compound, space group, functional, remark, mixing energy relative to K and Ba in the Im-3m structure [meV atom⁻¹]
Ba3K, "Fm-3m, No. 225", r²SCAN+D4, doubtful: it includes the strain energy of another functional's geometry, 119.3